First-principles data

Q: What does r2SCAN+rVV10 give for a free-standing (111) slab of polar orthorhombic (Pca21) Hf$_{0.5}$Zr$_{0.5}$O$_2$ with 2 cation layers (polarization along the c axis, alternating Hf/Zr layers, coverage of 4 H$_2$O per 45 Å² on each surface) (remark: not checked against measurements)?
A: The effective co-ordination number of cation layer 1, counting inwards from the face with positive bound polarisation charge is 6.4 and the effective co-ordination number of cation layer 2, counting inwards from the face with positive bound polarisation charge is 6.5.